Simulation summary

crystal	symmetry	theory	flat-surface absorptance averaged over the solar spectrum [%]	plasmonic quality factor −ε1/ε2 at 633 nm	power reflection coefficient at 633 nm [%]	visible light transmittance of a film 10 nm thick [%]	reflectance difference between polarizations at 633 nm [points]	Ep,mid/Ep,max of the three principal plasma energies
Ga6 Pd2 Pt1	#164	r2SCAN	22	2.01	80	44	0	1